{"formula": "Pt2RhNi", "sg": "P4/mmm", "xc": "r2SCAN", "states at Fermi level with spin-orbit coupling [per eV per atom]": 1.22, "cohesive energy with spin-orbit coupling [eV/atom]": 5.09}
{"formula": "In2Ag4MgSr", "sg": "R-3m", "xc": "r2SCAN", "plasma frequency [eV]": 5.82, "rms Fermi velocity [×10⁵ m/s]": 9.20, "resistivity times mean free path [×10⁻¹⁶ Ω m²]": 14.0, "lowest plasma frequency [eV]": 4.49, "highest plasma frequency [eV]": 6.38, "resistivity times mean free path along best axis [×10⁻¹⁶ Ω m²]": 12.0}
{"formula": "Na2CuInF7", "sg": "Pnma", "xc": "r2SCAN", "hole mass (along b) [m_e]": 17, "hole mass (along a) [m_e]": 20, "hole mass (along c) [m_e]": 34}
{"formula": "AuLaBaSe3", "sg": "P21/m", "xc": "HSE06", "calculated band gap [eV]": 1.41}